DFT results

Task: estimate the DFT-PBEsol result for In1 N2 Sc1 (#115) (+0.75% [001] uniaxial strain).
Answer: energy relative to the unstrained cell 0.157 meV/atom and uniaxial stress, positive in tension 0.535 GPa

Q: What does DFT-r2SCAN give for I4 Na2 Pb1 (#65)?
A: The theoretical band gap is 3.2 eV.